With PBE0-D3(BJ)//ωB97X-D3(BJ), we obtain for the gas-phase protolysis Pt(MeCp)(CH3)2(NH2) + NH3 → Pt(MeCp)(CH3)(NH2)2 + CH4 (remark: the same calculation in ωB97M-V missed its lab check on activation energies) an activation enthalpy at 298 K (from separated reactants, singlet path) of 163.4 kJ/mol.